First-principles data

1. zinc-blende GaAs (#216), potassium interstitial defect, dopant-favourable growth limit, μ_K − μ_K(elemental) = -0.81 eV: r2SCAN with HSE06 band edges (remark: a lower state may be missing; not checked against measurements) charge-state +1 formation energy (E_F at the VB maximum) 2.58 eV, formation energy ΔE_f with the Fermi level at the center of the bandgap 3.26 eV
2. zinc-blende BP, chromium interstitial defect, dopant-favourable growth limit, μ_Cr − μ_Cr(elemental) = -0.47 eV: r2SCAN with HSE06 band edges (remark: a lower state may be missing; an unsure finite-size correction; not checked against measurements) charge-state +2 formation energy (E_F at the VB maximum) 3.72 eV
3. polar orthorhombic ZrO₂, hydrogen replacing oxygen, Wyckoff position 4a, coordinated by 3 Zr and 1 O at 2.23 Å on average, most favourable growth limit, μ_H − μ_H(element) = -0.71 eV and μ_O − μ_O(element) = -5.35 eV: r2SCAN with HSE06 band edges (remark: not checked against measurements) charge-state +1 formation energy (E_F at the VB maximum) -3.52 eV, charge-state -1 formation energy (E_F at the VB maximum) 6.04 eV, formation energy ΔE_f with the Fermi level at the center of the bandgap -0.77 eV
4. 2H-MoS₂ (#194), gallium replacing molybdenum, best-case growth conditions for incorporation, μ_Ga = -2.04 eV and μ_Mo = -2.97 eV with the elemental standard states as zero: r2SCAN+rVV10 with HSE06 band edges (remark: a lower state may be missing; not checked against measurements) charge-state -2 formation energy (E_F at the VB maximum) 5.23 eV, charge-state -3 formation energy (E_F at the VB maximum) 6.67 eV
5. ordered Hf₀.₅Zr₀.₅O₂ (#2), chromium replacing hafnium, ordered alloy, under the most favorable growth conditions for the defect, Δμ_Cr = -4.49 eV and Δμ_Hf = -9.21 eV relative to the elemental phases: r2SCAN with HSE06 band edges (remark: not checked against measurements) charge-state +2 formation energy (E_F at the VB maximum) -0.67 eV, charge-state +1 formation energy (E_F at the VB maximum) 0.24 eV, charge-state 0 formation energy (E_F at the VB maximum) 1.49 eV, charge-state -1 formation energy (E_F at the VB maximum) 3.36 eV, charge-state -2 formation energy (E_F at the VB maximum) 8.03 eV, formation energy ΔE_f with the Fermi level at the center of the bandgap 0.67 eV
6. ZnInGaO4 (R3m), interstitial Pt, in the growth that favours it most, with chemical potentials relative to the elements of 0 eV for Pt: r2SCAN with HSE06 band edges (remark: a lower state may be missing; an unsure finite-size correction; not checked against measurements) charge-state +4 formation energy (E_F at the VB maximum) -2.18 eV, charge-state +3 formation energy (E_F at the VB maximum) -0.91 eV
7. c-In₂O₃, carbon interstitial defect, dopant-favourable growth limit, μ_C − μ_C(elemental) = 0 eV: r2SCAN with HSE06 band edges (remark: a lower state may be missing; an unsure finite-size correction; not checked against measurements) charge-state +4 formation energy (E_F at the VB maximum) -5.63 eV, formation energy ΔE_f with the Fermi level at the center of the bandgap -0.42 eV
8. 3C-SiC (#216), erbium replacing carbon, chemical potentials referenced to the elemental phases: HSE06 (remark: a lower state may be missing; the guest's 4f shell is frozen; not checked against measurements) charge-state +1 formation energy (E_F at the VB maximum) 8.46 eV, charge-state 0 formation energy (E_F at the VB maximum) 10.28 eV